At the LAK on r2SCAN geometries level, an O atom (bonded to 1 In, 1 Ga and 1 Zn at 1.83 to 2.18 Å) in InGaZnO₄ in the amorphous state (defect-free, melt-quenched sample 1) (remark: such values missed their lab check; a learned potential made the glass) shows a quadrupole coupling C_Q of ¹⁷O of 2.60 MHz.